Simulation summary

Compound; Symmetry; Case; Method; Result
Al₃N₂P; Cm; point defect Si_{Al} (site 5 of 6), 1 out of 36; LDA; computed gap between filled and empty levels 0.000 eV
VMg₃O₄; Pm-3m; point defect Cr_{V}, 1 out of 4; r2SCAN-L; computed gap between filled and empty levels 0.178 eV
GaInAsSb; Pmn2₁; point defect V_{As}[0], periodic cell with 32 atoms; BEEF-vdW; computed gap between filled and empty levels 0.000 eV
fergusonite NbLaO₄; C2/c; point defect Se_{Nb}, 1 out of 4; AM05; computed gap between filled and empty levels 0.451 eV
HfTiGe2O8; Pmmm; S substituting for O (next to 1 Ge and 2 Ti), 12.5% S; PBEsol; computed gap between filled and empty levels 0.000 eV
Zr2TiPd2Ni2As4; P1; neutral As-on-Ni antisite (site 1 of 2), 33-atom cell; PBEsol; computed gap between filled and empty levels 0.000 eV
VRb₂As₂; Ibam; -; optPBE-vdW; computed gap between filled and empty levels 0.000 eV
t-HfO₂; -; point defect Re_{Hf}, 1 out of 16; r2SCAN+rVV10; computed gap between filled and empty levels 0.568 eV
In₈N₃P₂As₃; Pm; point defect S_{P} (site 2 of 2), 1 out of 4; HSE06; computed gap between filled and empty levels 0.000 eV
PdTiSi; Pnma; point defect Ge_{Si}, 1 out of 8; mBEEF; computed gap between filled and empty levels 0.000 eV
CuSrF₄; I4/mcm; point defect Cr_{Cu}, 1 out of 4; DD-RSH-CAM; "computed gap between filled and empty levels 7.894 eV; net spin moment of the cell 7 μB; largest spin moment on one atom 3.350 μB"
Mg2Cd5Te7; R3m; Sb substituting for Te (site 6 of 7), 1 in 21; HSE06; computed gap between filled and empty levels 0.000 eV
AlIn₃P₂Sb₂; Amm2; point defect Al_{In}[0] (site 2 of 2), periodic cell with 32 atoms; PBEsol; computed gap between filled and empty levels 0.060 eV
MgHgZn2Se4; I-42m; Bi substituting for Se, 1 in 16; N12; computed gap between filled and empty levels 0.000 eV
Sb4Te3; R-3m; Al substituting for Sb (6-fold site), 1 in 16; HSE06; computed gap between filled and empty levels 0.099 eV
ZnSeO3; Pnma; P substituting for O (1-fold site), 4.17% P; HSE06; "computed gap between filled and empty levels 1.838 eV; net spin moment of the cell 1 μB; largest spin moment on one atom 0.426 μB"
Ga₆InAs₅Sb₂; Imm2; point defect V_{As}[0] (site 5 of 5), periodic cell with 28 atoms; HSE06; computed gap between filled and empty levels 0.000 eV
SnGe; P-6m2; point defect Cuᵢ[0], periodic cell with 36 atoms; MS1; computed gap between filled and empty levels 0.000 eV
SnCdCu₂S₃Se; Cm; point defect Al_{Sn}, 1 out of 4; OFR2; computed gap between filled and empty levels 0.000 eV
TiZr₂S₂Se₄; P3m1; point defect Ta_{Zr} (next to 6 Se), 1 out of 8; r2SCAN+D3(BJ); computed gap between filled and empty levels 0.000 eV
MgP2H10O10; P-1; Te substituting for P, 1 in 4; DD-PBE0; "computed gap between filled and empty levels 4.569 eV; net spin moment of the cell 1 μB; largest spin moment on one atom 0.104 μB"
AlIn₇Sb₈; P1; point defect V_{Sb}[0] (site 4 of 8), periodic cell with 32 atoms; HSE06; computed gap between filled and empty levels 0.000 eV
NaP₂SbS₆; P2₁; point defect As_{S} (site 5 of 6), 1 out of 24; DD-r2SCANH; "computed gap between filled and empty levels 2.080 eV; net spin moment of the cell 1 μB; largest spin moment on one atom 0.375 μB"
K2NiPbN6O12; Fm-3; neutral K vacancy, 44-atom cell; vdW-DF-cx; computed gap between filled and empty levels 0.000 eV